According to r²SCAN, from the elastic constants, ReO3-type CaHfF6 has a longitudinal sound velocity v_l (polycrystalline average) of 5.15 km/s, a S-wave velocity V_S of the polycrystalline aggregate of 2.62 km/s and an elastic Debye temperature of 281 K.
In experiments on CoO (Fm-3m), the density is 6.438 g/cm³ (NaCl structure) and the cohesive energy is 911.8 kJ/mol (standard enthalpy of atomisation at 298 K). At the r²SCAN+rVV10 level, rock-salt CoO [Fm-3m] shows a D_calc of 6.64 g/cm³, an E_hull (compound itself excluded from the hull) of 119 meV atom⁻¹ and an atomization energy per atom of 5.03 eV atom⁻¹.
According to HSE06, K2Cr3Mo3Se6 [P-6] has a computed minimum direct energy gap of 1.24 eV.
According to r²SCAN+rVV10, RbSrCl3 [I4mm] has a magnetic moment of 0.00 μB/atom.
In the lab, CdSiAs2 (I-42d) shows a formation enthalpy of -74.5 kJ/mol, or -0.193 eV/atom. At the r2SCAN level, CdSiAs2 [C222] shows a formation energy from the elements of -0.17 eV atom⁻¹.
At the r²SCAN+rVV10 level, RbTaSe3 [Cmc2_1] shows a cell volume per atom of 28.4 Å³/atom.
According to r2SCAN, Zr5RuSn2 [I4/mcm] has a computed bandgap of 0.00 eV.
In the lab, CuAl0.5Ga0.5Se2 (alloy) shows a band gap of 2.21 eV (single crystal, 10 K, from A exciton series, wavelength-modulated reflectivity). At the HSE06 level, Cu2GaAlSe4 [I-4] shows a computed bandgap of 1.83 eV.
At the PBE level, Na2CaBr4 [Fd-3m] shows a D_calc of 2.86 g/cm³, an E_hull (compound itself excluded from the hull) of 63 meV atom⁻¹ and an atomization energy per atom of 3.10 eV atom⁻¹.
At the r²SCAN+rVV10 level, Bi2O2Se [I4/mmm] shows a bulk modulus B of 91 GPa.
At the r²SCAN+rVV10 level, K2CuNbS4 [Fddd] shows a computed minimum direct energy gap of 2.41 eV.
According to HSE06, CaCO3 [P-1] has a computed bandgap of 6.82 eV.